First-principles data

Calculations on GaBiCl6 (#148) (fixed BiAlCl6 cell) with RS-DDH yield a calculated smallest direct gap of 4.281 eV.
With PET-OMat-S (machine-learned potential), we obtain for In2NiPd (#156) a volume of 19.3 Å³ per atom.